First-principles data

Within r2SCAN, SrIrGeSi2 (I4mm) is found to have a V/N of 18.8 Å³ per atom.
Pd2NiAl (I4/mmm) was studied in r2SCAN, where its V/N equals 13.4 Å³ per atom.
Cu3NiCl8 (C2/m) was studied in r2SCAN+U+rVV10, where its V/N equals 20.5 Å³ per atom.
ScVCu4Al2 (P4/mmm) was studied in r2SCAN, where its V/N equals 13.8 Å³ per atom.
Within r2SCAN, Cs3Sr4F12 (Im-3) is found to have a V/N of 22.9 Å³ per atom.
Ce5Zr2O12 (C2/m) was studied in r2SCAN+U, where its V/N equals 15.3 Å³ per atom.
Dy4Te3S4 (C2/m) was studied in r2SCAN+rVV10, where its V/N equals 27.2 Å³ per atom.
Within r2SCAN, AgAu2Zn5 (I4/mmm) is found to have a V/N of 15.3 Å³ per atom.